We ran r2SCAN+rVV10 on CsCr5Te8 [C2/m, #12] and found that its number of electrons in occupied 5p states per Cs atom is 6.0, its cesium 5p band centre (filled states only, Fermi level at zero) is -9.37 eV, its number of electrons in occupied 3d states per Cr atom is 4.9, its chromium 3d band centre (filled states only, Fermi level at zero) is -2.37 eV, its number of electrons in occupied 5s states per Te atom is 1.8 and its tellurium 5s band centre (filled states only, Fermi level at zero) is -11.35 eV. We ran r2SCAN on Cr2AlB6 [P6/mmm, #191] and found that its magnetization is 0.57 T and its spin polarization P at the Fermi energy is 24 %. We ran r2SCAN+rVV10 on InSbSe4 [P2/m, #10] and found that its abs(CQ) for Sb is 43.9 MHz and its highest Sb NQR frequency is 13.2 MHz. When Ba2RhIrN2 [Pmmm, #47] is calculated with r2SCAN, the bulk modulus B0 is 106 GPa. When SrMg2CrN4 [Pmn21, #31] is calculated with HSE06, the computed Eg is 2.73 eV. We ran r2SCAN+rVV10 on C20H19F [P-1, #2] and found that its electron effective mass for density of states calculations is 3.7 m₀, its conduction band effective density of states Nc at 300 K is 1.8e+20 cm⁻³, its ΔE to next CB is 0.24 eV, its hole effective mass mh* is 9.9 m₀, its DOS effective mass m*_DOS (holes) is 10 m₀ and its effective density of states for holes at T = 300 K is 8.1e+20 cm⁻³. When C2H7N7O [P21/c, #14] is calculated with r2SCAN+rVV10, the electron effective mass m* is 16.00 m₀. When TiTa2Pd [P4mm, #99] is calculated with r2SCAN, the abs(CQ) for Pd is 144 MHz and the highest Pd NQR frequency is 43.1 MHz. We ran r2SCAN+U on Sr2YCr3O8 [P4/mmm] and found that its volume per atom is 12.1 Å³/atom. We ran r2SCAN on Ca2Sc3S6 [C2/m, #12] and found that its electric field gradient (EFG) Vzz at calcium nuclei is -0.81 ×10²¹ V/m², its EFG asymmetry parameter η at the Ca site is 0.04, its abs(CQ) for Ca is 0.801 MHz and its highest Ca NQR frequency is 0.172 MHz. We ran r2SCAN on Hf2FeSb [P21/m, #11] and found that its bulk modulus B0 is 120 GPa. When LaPtZn [P-6m2, #187] is calculated with r2SCAN, the number of electrons in occupied 3d states per Zn atom is 9.9 and the zinc 3d band centre (filled states only, Fermi level at zero) is -7.45 eV. When UZrRh6 [P4/mmm] is calculated with r2SCAN, the perceptual lightness L* is 75, the CIELAB a* is 7, the CIELAB b* is -6 and the C* value in CIELAB color space is 9. When FeSn(PO4)2 [P21/m, #11] is calculated with r2SCAN+U, the distance to the convex hull is 29 meV/atom, the volumetric mass density is 4.17 g/cm³ and the spin-orbit-corrected formation energy per atom is -2.212 eV per atom. We ran r2SCAN on Sr3Cu4Al2 [C2/m] and found that its number of electrons in occupied 3d states per Cu atom is 9.8, its copper 3d band centre (filled states only, Fermi level at zero) is -3.12 eV, its number of electrons in occupied 3p states per Al atom is 3.2 and its aluminum 3p band centre (filled states only, Fermi level at zero) is -2.09 eV. We ran r2SCAN on Ti2Co7 [Fmmm, #69] and found that its elastic constant C11 is 330 GPa, its elastic constant C12 is 99.2 GPa, its elastic constant C13 is 107 GPa, its elastic constant C22 is 293 GPa, its elastic constant C23 is 130 GPa and its elastic constant C33 is 317 GPa. We ran r2SCAN on L12 TiZn3 and found that its position of the reflectivity dip is 460 nm and its reflectance R(λ_dip) is 35 %. When Ga2SnBi [P21/m, #11] is calculated with r2SCAN+rVV10, the nearest-neighbour Ga–Ga distance is 2.68 Å, the closest Ga–Sn contact distance is 2.88 Å and the closest Ga–Bi contact distance is 3.02 Å. We ran r2SCAN on RhIrPt6 [P4/mmm, #123] and found that its volume-normalized absorption cross section of a small nanosphere in water (400–700 nm) is 9.1 μm²/μm³ and its volume-normalized absorption cross section of a small nanosphere in water (700–1350 nm) is 1.7 μm²/μm³. We ran r2SCAN on Zr2CO [R-3m, #166] and found that its bulk modulus B0 is 209 GPa. When Ca5Pt4 [C2/m, #12] is calculated with r2SCAN, the elastic constant C44 is 25.6 GPa, the elastic constant C55 is 31.3 GPa, the elastic constant C66 is 33.3 GPa, the elastic constant C15 is -3.9 GPa, the elastic constant C25 is -8.8 GPa and the elastic constant C35 is -11.2 GPa. When Nb8Ga [Fmmm] is calculated with r2SCAN, the elastic constant C11 is 245 GPa, the elastic constant C12 is 141 GPa, the elastic constant C13 is 135 GPa, the elastic constant C22 is 233 GPa, the elastic constant C23 is 143 GPa and the elastic constant C33 is 240 GPa. When ZrAg2Zn3 [P4/mmm, #123] is calculated with r2SCAN, the G-modulus is 36.2 GPa, the E-modulus is 97.5 GPa, the ν is 0.35, the volumetric mass density is 8.47 g/cm³, the hydrostatic bulk modulus is 107 GPa and the universal elastic anisotropy index is 3.3. When SrCaPb2Br8 [P2/m, #10] is calculated with r2SCAN+rVV10 shifted to the HSE06 gap, the n(0) is 1.97, the high-frequency dielectric constant ε∞ is 3.86, the real refractive index (589 nm) is 2.03, the long-wavelength Δn is 0.047, the birefringence (λ = 589 nm) is 0.053 and the Abbe number Vd is 19.